Simulation summary

With PBEsol ΔSCF on r²SCAN+rVV10 geometries, we obtain for a surface N atom (bonded to 2 H and Si, and to Al of the adsorbate; donating 2 H bonds to N; 0.1 Å above the adsorbate-free surface's top heavy atom) beside intact adsorbed AlMe2Cl on β-Si<sub>3</sub>N<sub>4</sub>(10-10) surface with 4.5 NH<sub>2</sub> and 4.5 NH groups per nm² (0.76 nm⁻² coverage) (remark: its lab check passed, but had no case like this) a core-level N 1s binding energy (from the vacuum level of the adsorbate-free surface, calibrated to one measured line) of 403.02 eV and a core-level N 1s binding-energy shift (relative to the substrate's own line) of 1.54 eV.
Calculations on a surface N atom (bonded to 2 H and Al, and to Mo of the adsorbate; 0.1 Å above the adsorbate-free surface's top heavy atom) beside intact adsorbed MoO2Cl2 on AlN(10-10), with one NH2 on each top Al and one H on each top N (coverage 1.08 per nm²) with r²SCAN ΔSCF on r²SCAN+rVV10 geometries (remark: its lab check passed, but had no case like this) yield a core-level N 1s binding energy (from the vacuum level of the adsorbate-free surface, calibrated to one measured line) of 402.21 eV, a core-level N 1s binding-energy shift (relative to the substrate's own line) of 1.34 eV, an initial-state part of the N 1s shift (relative to the substrate's own line) of 0.47 eV and a final-state (screening) part of the N 1s shift (relative to the substrate's own line) of 0.87 eV.